First-principles data

When a Ge-on-Si substitution (next to 6 Co and 3 Ti) in CoTiSi (space group No. 189) (16.7% Ge doping) is calculated with LAK, the density of states within about 0.4 eV of the Fermi level is 0.631 states/eV per atom. We ran r2SCAN on the (100) FeB-type TiSi surface (t_film = 9.8 Å) and found that its density of states within about 0.2 eV of the Fermi level is 0.511 states/eV per atom.